Calculated properties

[DFT (r2SCAN)] Ru3RhAl4 (space group Im-3m), substitutional Ni impurity at the Rh site (NiRh), 1 in every 4 substituted: lattice constant a = 5.948 Å, mean distance from the doped site to its 8 nearest neighbours = 2.570 Å, change in volume per atom = -0.605 %
[DFT (r2SCAN)] Re2C (space group P6_3/mmc), substitutional N impurity at the C site (NC), 1 in every 8 substituted: lattice constant a = 2.849 Å, lattice constant c = 9.816 Å, mean distance from the doped site to its 6 nearest neighbours = 2.165 Å, change in volume per atom = -0.112 %
[DFT-PBEsol] CoNi2Cu3 (space group P3m1), substitutional Ga impurity at the Ni site (GaNi) (next to 6 Cu and 6 Ni), 25% Ga-doped: lattice constant a = 2.515 Å, lattice constant c = 12.29 Å, mean distance from the doped site to its 12 nearest neighbours = 2.573 Å, change in volume per atom = 3.766 %
[DFT-PBE] ZrTa2C3 (space group C2/m), Sc substituting for Zr, 16.7% Sc: lattice constant a = 5.562 Å, lattice constant b = 9.620 Å, lattice constant c = 5.573 Å, mean distance from the doped site to its 6 nearest neighbours = 2.303 Å, change in volume per atom = -0.341 %
[PBE+D3(BJ)] antimony sulfobromide (SbSBr) (space group Pnma), substitutional Te impurity at the Br site (TeBr), 1 in every 8 substituted: lattice constant a = 8.213 Å, lattice constant b = 3.943 Å, lattice constant c = 9.674 Å, mean distance from the doped site to its 2 nearest neighbours = 3.001 Å, change in volume per atom = 0.174 %
[DFT-PBEsol] CuPt-ordered In2AsSb (space group R3m): lattice constant a = 4.458 Å, lattice constant c = 21.87 Å, density = 5.642 g/cm³, mean distance to the nearest neighbour = 2.685 Å, shortest distance between two atoms = 2.635 Å
[DFT-PBE] C15 ScFe2, substitutional Zr impurity at the Sc site (ZrSc), 1 in every 8 substituted: lattice constant a = 6.981 Å, mean distance from the doped site to its 16 nearest neighbours = 2.929 Å, change in volume per atom = 0.388 %
[DFT-PBEsol] ordered Cd0.5Zn0.5O (space group P3m1), substitutional Al impurity at the Zn site (AlZn), 1 in every 9 substituted: lattice constant a = 3.362 Å, lattice constant c = 5.664 Å, mean distance from the doped site to its 4 nearest neighbours = 1.818 Å, change in volume per atom = -0.537 %
[rVV10] PbSiCTe (space group R3m): lattice constant a = 3.896 Å, lattice constant c = 24.95 Å, density = 5.694 g/cm³, mean distance to the nearest neighbour = 2.167 Å, mean spacing of the layers = 8.316 Å
[DFT-PBE] In5AlP6 (space group P-4m2): lattice constant a = 4.159 Å, lattice constant c = 17.66 Å
[DFT-PBE] AlRu (space group R-3m): lattice constant a = 4.248 Å, lattice constant c = 5.199 Å, density = 7.849 g/cm³, mean distance to the nearest neighbour = 2.600 Å, mean distance from Al to its 8 nearest neighbours = 2.601 Å; vs expt.: AlRu (B2, Pm-3m): density = 7.95 g/cm³
[DFT (r2SCAN)] Ga3AlP2Sb2 (space group Cm), Sn substituting for Sb (next to 2 Al and 2 Ga), 1 in 8: lattice constant a = 15.23 Å, lattice constant b = 4.032 Å, lattice constant c = 7.143 Å, mean distance from the doped site to its 4 nearest neighbours = 2.590 Å, change in volume per atom = -0.190 %
[DFT-PBEsol] HgIn2S4 (space group I41/amd), Sn substituting for In, 1 in 8: lattice constant a = 7.715 Å, lattice constant c = 10.89 Å, mean distance from the doped site to its 6 nearest neighbours = 2.638 Å, change in volume per atom = 0.873 %
[DFT (LDA)] A15 Ta3Sn: lattice constant a = 5.228 Å; vs expt.: a = 5.276 Å (A15)
[DFT (r2SCAN)] YInN2 (space group Cmmm): lattice constant a = 6.749 Å, lattice constant b = 13.42 Å, lattice constant c = 4.839 Å
[PBE+D3(BJ)] TaWS2Se2 (space group P-6m2), substitutional Bi impurity at the Ta site (BiTa), 25% Bi-doped: lattice constant a = 3.317 Å, lattice constant c = 12.58 Å, mean distance from the doped site to its 6 nearest neighbours = 2.790 Å, change in volume per atom = 3.429 %